Simulation summary

PBE0-D3(BJ) gives the gas-phase reaction cyclo[CH(SiI3)CHCHCHCH] → cyclo[CHCHCHCHCHI] + SiI2 (remark: the same calculation in ωB97M-V missed its lab check on main-group barriers; the saddle lies below the separated products) an activation enthalpy at 298 K (one step) of 240.7 kJ/mol and an activation entropy at 298 K and 1 bar (one step) of -4 J/(mol K). PBE0-D3(BJ) predicts that the gas-phase reaction GeH3(OH) → GeH2 + H2O (remark: not checked against measurements) has an activation enthalpy at 298 K (one step) of 231.8 kJ/mol and an activation entropy at 298 K and 1 bar (one step) of 3 J/(mol K). CCSD(T)//PBE0-D3(BJ) gives the gas-phase reaction AlHMe2 + H2O → AlHMe(OH) + CH4 (remark: not checked against measurements; the reactants first form a complex; the barrier from the reactants' complex may be much higher) an activation enthalpy at 298 K (one step, from separated reactants) of -8.9 kJ/mol. ωB97M-V//ωB97X-D3(BJ) gives the reaction AlH(CH3)2(g) + SiH2Cl2(g) → Al(SiHCl2)(CH3)2(g) + H2(g) (remark: not checked against measurements) an activation enthalpy at 298 K (from separated reactants, singlet path) of 104.9 kJ/mol. ωB97M(2)//PBE0-D3(BJ) gives the gas-phase reaction IrCl(CO)2 + NH3 → Ir(NH2)(CO)2 + HCl (remark: not checked against measurements; the saddle lies below the separated products; a lower saddle may have been missed; the barrier from the reactants' complex may be much higher) an activation enthalpy at 298 K (one step, from separated reactants) of 48.5 kJ/mol. r²SCAN-D4//ωB97X-D3(BJ) gives the gas-phase abstraction CrO2Cl2 + H → CrO2Cl + HCl (remark: the same calculation in ωB97M-V missed its lab check on activation energies) an activation enthalpy at 298 K (from separated reactants, doublet path) of -7.5 kJ/mol. PBE0-D3(BJ) predicts that the gas-phase reaction Si(nPr)Cl3 + NH3 → Si(nPr)Cl2(NH2) + HCl (remark: not checked against measurements; the barrier from the reactants' complex may be much higher) has an activation enthalpy at 298 K (one step, from separated reactants) of 45.8 kJ/mol and an activation entropy at 298 K and 1 bar (one step, from separated reactants) of -157 J/(mol K). r²SCAN-D4//ωB97X-D3(BJ) gives the gas-phase reaction HfCpCl3 + Si(OOH)(OSiH3)3 → Hf(OOSi(OSiH3)3)Cl3 + CpH (second reactant: a molecular model of a hydroperoxide; surface modeled: silica) (remark: not checked against measurements; another of the model's groups binds in the highest saddle, which may lie too low; part of the path wasn't followed, so the barrier may be higher) an activation enthalpy at 298 K (from separated reactants, singlet path) of 23.2 kJ/mol.